First-principles data

[r²SCAN] wurtzite AlN alloyed with La at 8.33% of cation sites, with La filling contiguous (0001) planes in turn, stress-free, Al44La4N48 cell, single domain (remark: not checked against measurements): piezoelectric constant e33 = 1.54 C/m², piezoelectric constant e31 = -0.52 C/m², piezoelectric constant e15 = -0.47 C/m², piezoelectric constant e31,f of a clamped film = -1.02 C/m²
[PBEsol] ZnO (wurtzite), Mg content 50% of cation sites, (0001) film at -2% biaxial strain, one quasi-random Zn24Mg24O48 cell, single domain (remark: not checked against measurements): piezoelectric constant e33 = 1.16 C/m², piezoelectric constant e31 = -0.72 C/m², piezoelectric constant e15 = -0.55 C/m², piezoelectric constant e31,f of a clamped film = -1.26 C/m²
[r²SCAN] wurtzite-type Al0.67Sc0.33N with charge-balanced vacancy concentrations of 2.08% on the cation sublattice and 2.08% on the N sublattice, stress-free, one quasi-random Al31Sc16N47 cell, single domain: piezoelectric constant e33 = 2.51 C/m², piezoelectric constant e31 = -0.63 C/m², piezoelectric constant e15 = -0.20 C/m², piezoelectric constant e31,f of a clamped film = -2.27 C/m²
[HSE06] orthorhombic Pca2₁ ZrO2, stress-free, single domain, axis 1 the long one and 3 along the polarization as counted from fluorite (remark: not checked against measurements): piezoelectric constant e33 = -1.41 C/m², piezoelectric constant e31 = -2.01 C/m², piezoelectric constant e32 = -1.81 C/m², piezoelectric constant e15 = -0.32 C/m², piezoelectric constant e24 = 0.65 C/m²
[LDA] AlN (wurtzite), Sr content 4.17% and Ge content 4.17% of cation sites, stress-free, one quasi-random Al44Sr2Ge2N48 cell, single domain (remark: not checked against measurements): piezoelectric constant e33 = 1.61 C/m², piezoelectric constant e31 = -0.57 C/m², piezoelectric constant e15 = -0.41 C/m², piezoelectric constant e31,f of a clamped film = -1.09 C/m²
[HSE06] AlN (wurtzite), Y content 4.17% of cation sites, stress-free, one quasi-random Al46Y2N48 cell, single domain (remark: not checked against measurements): piezoelectric constant e33 = 1.62 C/m², piezoelectric constant e31 = -0.63 C/m², piezoelectric constant e15 = -0.35 C/m², piezoelectric constant e31,f of a clamped film = -1.16 C/m²
[r²SCAN+rVV10] wurtzite Al0.67Sc0.33N doped with Be on 6.25% of cation sites and charge-compensated by vacancies on 2.08% of the N sites, stress-free, one quasi-random Al29Sc16Be3N47 cell, single domain (remark: not checked against measurements): piezoelectric constant e33 = 2.56 C/m², piezoelectric constant e31 = -0.63 C/m², piezoelectric constant e15 = -0.26 C/m², piezoelectric constant e31,f of a clamped film = -2.14 C/m²
[PBEsol] GaN (wurtzite), Be content 12.5% and Sn content 12.5% of cation sites, stress-free, one quasi-random Ga36Be6Sn6N48 cell, single domain (remark: not checked against measurements): piezoelectric constant e33 = 0.86 C/m², piezoelectric constant e31 = -0.45 C/m², piezoelectric constant e15 = -0.29 C/m², piezoelectric constant e31,f of a clamped film = -0.68 C/m²